diamond cubic Si [Fd-3m], interstitial Cu, in the growth that favours it most by r2SCAN with HSE06 band edges => energy of defect formation with the Fermi level at the gap centre 1.53 eV
cubic Cu2O [Pn-3m], interstitial Ge diffusion, cuprite, charge state +2 by r²SCAN => 3D migration barrier 0.34 eV
(10-1)-oriented monoclinic CsFO7P2Si surface [P21], outermost layer F, subsurface Si, O and CsO2 by r²SCAN => surface energy γ 0.5 J m-2
IrNb9S20 [P-1] by r2SCAN+rVV10 => exfoliation energy per unit area 22.9 meV Å⁻², exfoliation energy per atom 76 meV per atom, monolayer density of states at the Fermi level 0.32 per eV per atom, work function of the layer 5.62 eV, out-of-plane distance between a layer's outermost nuclei 3.21 angstrom
(11-1)-oriented monoclinic Ge2O6Ti surface [C2/c], outermost layer O, subsurface Ge by r²SCAN => surface energy γ 0.9 J m-2
Tl4Ta2S11 [P-1], (010) surface, ending in S over Tl (out of TlS), S, S, S (out of TlS), Ta and S by r2SCAN+rVV10 => azimuthally averaged tensile surface stress 0.0 N/m
(001)-oriented monoclinic Mo3TaW8 surface [C2/m], outermost layer W2Mo, subsurface W2Mo and W2Mo by r²SCAN => vacuum work function 4.7 eV
(101)-oriented tetragonal O4RhTa surface [I41md], outermost layer a half-occupied layer of Rh, subsurface O by r²SCAN => surface energy γ̄ (mean of top and bottom surfaces) 1.77 J m-2, directionally averaged mean tensile surface stress f 0.0 N/m